Relaxed structures from a DFT study of Mg on B's site next to N on B's site in BN (P63/mmc); at the measured lattice

They can include metastable forms, forms that only their symmetry keeps from distorting, and reference structures, such as a clean host or a free molecule. Many lattices were held, and may come from another functional. Learned potentials proposed many of the starting structures, and made any amorphous part.

A supercell with the defect (82 B, 1 Mg and 85 N atoms, charge -1), relaxed in r2SCAN:
168
Lattice="-8.764 6.5056 -6.661 -8.764 6.5056 6.661 8.764 6.5056 -6.661" pbc="T T T"
N -0.012 11.568 -11.78
B -1.271 12.358 -11.829
N -1.232 13.807 -11.604
B -6.258 9.399 -8.327
B -3.754 9.399 -8.333
B -1.256 9.394 -8.286
B 1.247 9.398 -8.309
B 3.752 9.4 -8.319
N -5.01 10.121 -8.325
N -2.505 10.119 -8.305
N -0.002 10.119 -8.306
N 2.502 10.121 -8.307
B -5.007 11.564 -8.341
B -2.505 11.56 -8.345
B -0.005 11.562 -8.334
N -6.261 12.289 -8.331
N -3.757 12.287 -8.344
N -1.254 12.287 -8.341
B -6.259 13.733 -8.336
B -3.756 13.731 -8.34
B -1.255 13.73 -8.341
N -5.009 14.457 -8.329
N -2.505 14.456 -8.327
B -5.007 15.901 -8.325
N -6.26 16.626 -8.339
B 5.03 5.869 -5.127
N -9.866 15.762 -5.119
N -6.255 5.083 -4.969
N -3.752 5.086 -4.981
N -1.251 5.091 -4.988
N 1.251 5.098 -4.978
N 3.76 5.108 -5.031
B -7.534 5.785 -5.027
B -5.011 5.805 -4.985
B -2.502 5.81 -4.989
B 0.005 5.815 -4.986
B 2.52 5.82 -4.993
N -7.51 7.248 -5.003
N -5.003 7.252 -5.003
N -2.501 7.256 -4.993
N 0.002 7.262 -4.99
N 2.507 7.276 -4.982
B -8.754 7.995 -4.958
B -6.262 7.968 -5.004
B -3.754 7.974 -5.005
B -1.248 7.979 -4.999
B 1.258 7.986 -4.99
N -8.747 9.442 -4.956
N -6.251 9.419 -5.007
N -3.749 9.42 -5.006
N -1.248 9.425 -4.999
N 1.254 9.432 -4.992
N 3.761 9.462 -4.959
B -5.002 10.141 -5.019
B -2.498 10.145 -5.017
B -7.499 10.153 -4.998
B 0.004 10.15 -5.004
B 2.505 10.163 -4.985
N -7.492 11.595 -5.02
N -4.995 11.586 -5.027
N -2.497 11.589 -5.018
N 0.002 11.595 -5.009
B -8.749 12.314 -4.964
B -6.244 12.313 -5.023
B -3.747 12.312 -5.022
B -1.246 12.316 -5.015
N -6.245 13.753 -5.004
N -3.746 13.756 -5.013
N -1.249 13.76 -5.011
B -4.998 14.481 -4.993
B -2.498 14.483 -5.009
N -4.985 15.925 -4.962
B -8.746 16.583 -5.001
N 5 7.316 -4.928
B 3.759 8.016 -4.945
B 6.268 8.009 -4.937
B -10.003 10.165 -4.937
N -9.997 11.602 -4.921
N -8.732 13.735 -4.946
B -7.496 14.485 -4.926
B -6.238 16.647 -4.911
N -7.457 15.919 -4.824
N -9.935 14.499 -4.541
B -3.777 9.387 -1.751
N 0.001 10.121 -1.752
N -3.761 12.292 -1.763
N -1.251 12.292 -1.765
B -2.505 2.894 -1.668
B 0 2.893 -1.667
N -3.757 3.616 -1.658
N -1.253 3.616 -1.662
N 1.25 3.615 -1.659
B -6.265 5.059 -1.66
B -3.758 5.061 -1.663
B -1.252 5.061 -1.668
B 1.253 5.06 -1.666
N -7.515 5.782 -1.67
N -5.01 5.783 -1.668
N -2.505 5.784 -1.679
N -0.001 5.783 -1.672
B -7.517 7.226 -1.677
B -5.016 7.225 -1.691
B -2.503 7.224 -1.71
B 0.003 7.226 -1.694
N -1.252 7.949 -1.741
N -8.766 7.951 -1.671
N -6.263 7.952 -1.688
N -3.759 7.951 -1.725
N 1.251 7.952 -1.689
B -11.269 9.395 -1.655
B -8.768 9.395 -1.664
B -6.269 9.395 -1.699
B -1.232 9.386 -1.733
B 1.256 9.396 -1.706
N -12.521 10.12 -1.65
N -7.515 10.121 -1.676
N -5.012 10.121 -1.739
B -15.023 11.566 -1.677
B -7.517 11.568 -1.665
B -5.014 11.572 -1.729
B -2.505 11.59 -1.728
B 0.002 11.569 -1.735
N -13.773 12.288 -1.653
N -6.263 12.29 -1.691
B -13.77 13.736 -1.657
B -6.265 13.737 -1.668
B -3.759 13.74 -1.712
B -1.252 13.739 -1.716
N -15.025 14.458 -1.665
N -5.011 14.459 -1.68
N -2.506 14.459 -1.698
N -10.017 10.119 -1.647
N -2.508 10.118 -1.645
B -12.52 11.566 -1.643
B -10.018 11.566 -1.634
N -11.269 12.289 -1.622
N -8.766 12.289 -1.631
B -11.267 13.738 -1.604
B -8.772 13.738 -1.605
N -12.521 14.457 -1.637
N -7.515 14.457 -1.635
N -10.018 14.457 -1.539
Mg -2.561 10.005 0.595
N -2.509 11.8 1.203
N -2.494 2.951 1.724
B -3.741 3.678 1.7
N -6.261 5.095 1.67
N -3.734 5.122 1.675
B -7.51 5.817 1.665
B -5.003 5.819 1.691
B -2.467 5.852 1.706
N -5.008 7.241 1.735
N -7.514 7.258 1.678
N -2.447 7.288 1.705
B -8.762 7.982 1.665
B -6.255 7.985 1.721
N -11.263 9.423 1.661
N -8.776 9.427 1.67
N -6.3 9.43 1.734
B -12.51 10.146 1.678
B -10.017 10.15 1.666
B -7.526 10.154 1.693
B -3.756 8.013 1.799
B -5.023 10.14 1.754
N -3.859 9.39 1.853
N -7.512 5.784 4.958
B -7.511 7.23 4.976
N -8.765 7.953 4.973
